Calculated properties

compound & case & theory & remark & E(adsorbed products) − E(separated reactants) [eV] \\
\hline
clean (0001) surface of ruthenium & reaction MoCl5 → MoCl4* + Cl* at a full inhibitor layer of trimethoxy(propyl)silane (bound by Si(nPr)(OMe)3 → SiC6H15O3* + ½ H2; 1.9 per nm²), less one molecule per cell,, slab cell with a surface area of 1.57 nm² & r2SCAN+rVV10 & not checked against measurements; other bonds change too & -6.70 \\